{"formula": "Zr4NiPd", "sg": "P4/mmm", "xc": "DFT (PBEsol)", "remark": "without LO-TO splitting", "ω_max(Γ) [cm^-1]": 229}
{"formula": "monoclinic CsI2", "sg": "C2/m", "case": "under biaxial strain of +2% in the (100) plane, other dimensions fixed", "xc": "r2SCAN meta-GGA", "remark": "without LO-TO splitting", "ω_max(Γ) [cm^-1]": 153}
{"formula": "rhombohedral ScAuS2", "sg": "R3m", "xc": "DFT (PBEsol)", "remark": "without LO-TO splitting", "ω_max(Γ) [cm^-1]": 394}
{"formula": "monoclinic In4Al2NSbAs4", "sg": "Pm", "case": "uniaxial strain ε = +1.5% along [100]", "xc": "DFT (PBEsol)", "remark": "without LO-TO splitting", "ω_max(Γ) [cm^-1]": 484}
{"formula": "tetragonal LiAgB2Se4", "sg": "I-4", "xc": "MACE-MPA-0 (machine-learned potential)", "remark": "without LO-TO splitting", "ω_max(Γ) [cm^-1]": 535}
{"formula": "orthorhombic diboron trisulfide", "sg": "Cmc2_1", "case": "uniaxial strain ε = +1% along [100]", "xc": "r2SCAN meta-GGA", "remark": "without LO-TO splitting", "ω_max(Γ) [cm^-1]": 713}
{"formula": "tetragonal CuIn2PSe2", "sg": "I-4m2", "case": "at 2 GPa", "xc": "PET-OMAD-S (machine-learned potential)", "remark": "without LO-TO splitting", "ω_max(Γ) [cm^-1]": 321}
{"formula": "tetragonal TaPd2Al", "sg": "P4/mmm", "case": "(001) biaxial strain, ε = -1%", "xc": "HISS+SOC", "remark": "without LO-TO splitting", "ω_max(Γ) [cm^-1]": 299}
{"formula": "orthorhombic Cu2In", "sg": "Cmcm", "case": "(001) biaxial strain, ε = +1%", "xc": "DFT (PBEsol)", "remark": "without LO-TO splitting", "ω_max(Γ) [cm^-1]": 226}
{"formula": "Fe3SnAl2", "sg": "P4/mmm", "xc": "DFT (PBEsol)", "remark": "without LO-TO splitting", "ω_max(Γ) [cm^-1]": 336}
{"formula": "L12 Fe3Ga", "case": "(001) biaxial strain, ε = +2%", "xc": "PET-OMat-S (machine-learned potential)", "remark": "without LO-TO splitting", "ω_max(Γ) [cm^-1]": 276}
{"formula": "cristobalite-type BAsO4", "sg": "I-4", "case": "+1.2% biaxial strain in the (110) plane", "xc": "r2SCAN meta-GGA", "remark": "without LO-TO splitting", "ω_max(Γ) [cm^-1]": 982}
{"formula": "monoclinic Ba2Cu2STeSe", "sg": "Cm", "case": "(001) biaxial strain, ε = +1%", "xc": "HSE06 hybrid DFT", "remark": "without LO-TO splitting", "ω_max(Γ) [cm^-1]": 251}
{"formula": "trigonal W2Se3Te", "sg": "P3m1", "case": "(0001) biaxial strain, ε = +1.5%", "xc": "rVV10", "remark": "without LO-TO splitting", "ω_max(Γ) [cm^-1]": 278}
{"formula": "tetragonal hafnium titanate", "sg": "I4_1/amd", "xc": "PET-OMAD-S (machine-learned potential)", "remark": "without LO-TO splitting", "ω_max(Γ) [cm^-1]": 907}
{"formula": "SrIn2SnO6", "sg": "R3", "case": "on the lattice of CaIn2SnO6", "xc": "r2SCAN meta-GGA", "remark": "without LO-TO splitting", "ω_max(Γ) [cm^-1]": 682}